Calculated properties

Formula, Symmetry, Method, Derivative of the HSE06 energy gap with respect to ln V [eV], Pressure coefficient of the HSE06 band gap [meV per GPa]
ReNbO6, P-1, "HSE06, on r2SCAN+rVV10's cells", 0.94, -20.5